Simulation summary

r²SCAN gives an In atom (neighbours O at 2.05, 2.07, 2.25, 2.41 and 2.53 Å; nearest metal In at 3.34 Å; 1.97 Å from the defect) at an O vacancy (charge +1; the missing O was bonded to 2 In and 1 Ga; nearest metals In at 1.9 Å, In at 2.0 Å, Ga at 2.6 Å, Ga at 2.7 Å and In at 3.5 Å) in non-crystalline InGaZnO4 (remark: not checked against measurements; a learned potential made the glass; this method's Ga and In couplings were 30 to 70% too small in two measured radicals; the isotropic part lacks core polarization) an isotropic ¹¹⁵In hyperfine coupling of 1684 MHz, a principal ¹¹⁵In hyperfine value (smallest in size) of 1626 MHz, a principal ¹¹⁵In hyperfine value (middle in size) of 1631 MHz and a principal ¹¹⁵In hyperfine value (largest in size) of 1794 MHz.